DFT results

Ti2SrAs2O (P4/mmm) by DFT-r2SCAN => log moment slope with log volume 2.65, hydrostatic bulk modulus 70.0 GPa
Zr5SrN7 (Cmcm) by DFT-r2SCAN => interband ε2 (0.5 eV) 8.4, interband ε2 (0.75 eV) 10, interband ε2 (1 eV) 17, interband ε2 (1.25 eV) 3.2, interband ε2 (1.5 eV) 1.0, interband ε2 (2 eV) 0.86
Li3BiBr6 (C2) by r2SCAN+rVV10 => nearest neighbours (Li–Br) 2.69 Å, nearest neighbours (Bi–Br) 2.83 Å
RuYCa2O6 (P21/c) by DFT-r2SCAN => gap slope with pressure -5.6 meV/GPa, computed gap slope with log volume 0.85 eV, computed least direct gap slope with log volume 0.82 eV, log moment slope with log volume 0.09, hydrostatic bulk modulus 153 GPa
Mg3Rh2Ag (Cmmm) by DFT-r2SCAN => bulk modulus 108 GPa
orthorhombic sodium tantalum oxide (Pnma) by r2SCAN shifted to the HSE06 gap => refractive index at 589 nm (along a) 2.14, refractive index at 589 nm (along b) 2.14, refractive index at 589 nm (along c) 2.13
NiMgLa2O6 (R-3) by r2SCAN+U shifted to the HSE06 gap => onset of direct absorption at 1 per μm 3.01 eV, computed onset above band gap 0.34 eV, onset of direct absorption at 10 per μm 3.37 eV, direct absorption at 589 nm 0.00 per μm, efficiency of an ideal solar cell 0.5 μm thick by direct absorption 4.0 %
In2Sb3 (R-3m) by r2SCAN+rVV10 => volume 28.7 Å³/atom